Computed values

Compound	Symmetry	System	Method	Remark	Result	experiment
LaVO4	P21/c	Rh substituting for V, 1 in 4	GGA-PBEsol	-	theoretical energy of the lowest unoccupied state relative to the highest occupied state 0.921 eV	-
Mg₄Ta₃TiN₈	No. 166	neutral Ti antisite on the Mg site (site 1 of 2), 32 atoms/cell	r2SCAN+SOC	-	N(E) within ~0.4 eV of EF 0.294 states/eV per atom	-
BaCa₂LaCu	No. 123	neutral interstitial Ar, 30 atoms/cell	GGA-PBEsol	-	max. displacement of host atoms 0.316 Å	-
Zr2TiSe3Te3	P3m1	As substituting for Se (site 3 of 3), 1 in 12	r2SCAN+D3(BJ)	doubtful: the average over energy may be far from the value at the Fermi level itself, and can even change the other way	N(E) within ~0.4 eV of EF 0.253 states/eV per atom	-
VNiP	No. 189	-	optB88-vdW	-	N(E) within ~0.4 eV of EF 0.927 states/eV per atom	-
Ga	No. 63	(110) surface, 10.5 Å thin film	SCAN	-	work function 4.27 eV	Ga (Cmce): work function = 4.35 eV (polycrystal, 273 K, photoemission)
ordered Sr₁.₅Ca₀.₅CuSb	No. 115	-	HSE	doubtful	average electron effective mass 0.18 m_e	-
RuCo₂Al	No. 225	-	LDA	-	magnetic moment per atom 0.92 μ_B/atom	-
ordered W₀.₂₅Mo₀.₇₅S₀.₅Te₁.₅	No. 25	neutral S antisite on the Te site (site 2 of 3), 24-atom host supercell, chemical potentials taken from the elemental phases	r²SCAN	doubtful: it includes the strain energy of another functional's geometry	formation energy E_f -0.85 eV	-
Ta2CrFe3	R-3m	neutral Fe-on-Cr antisite, 24-atom cell, from the pure elements	GGA-PBEsol	-	formation energy E_f -0.05 eV	-
Mo₃Cu₄Al₄	No. 8	neutral vacancy on the Al sublattice (site 1 of 4), 33 atoms/cell	r²SCAN	-	N(E) within ~0.4 eV of EF 0.526 states/eV per atom	-
Mo2Ru4CuAl	R-3m	neutral Mo-on-Ru antisite (8-fold site), 32-atom cell	HSE	-	N(E) within ~0.4 eV of EF 0.265 states/eV per atom	-
LiSn₂Cl₅	No. 1	-	GGA-PBEsol	-	lattice constant a 5.487 Å; lattice parameter b 6.468 Å; cell length c 6.765 Å; mass density 3.321 g/cm^3; average nearest-neighbour interatomic distance 2.560 Å; average distance from Sn to its 6 nearest neighbors 2.825 Å	-
ordered SnS₁.₅Se₀.₅	No. 2	isolated sheet, 1L	HSE06+D3	-	theoretical lowest direct bandgap 2.196 eV	-
Nb4B2SnGe	P-6m2	(11-20) surface, 6.5 Å film	r²SCAN	-	theoretical electronic band gap 0.00 eV	-
BaSeS	Cmcm	sheet, 1 layer	HSE06+D3	-	theoretical lowest direct bandgap 2.506 eV	-